Computed values

crystal	symmetry	case	method	remark	result
TaPd5Al4 (110)	P4/mmm	film thickness 4.2 Å	DFT-r2SCAN	doubtful	density of states within about 0.2 eV of the Fermi level 0.423 states/eV per atom
Ca4NBiSe	Cmcm	neutral Bi-on-Se antisite defect (Bi(Se)), 28-atom simulation cell	DFT-r2SCAN	-	mean outward shift of the defect site's first shell of neighbours 0.011 Å; largest shift of a host atom 0.055 Å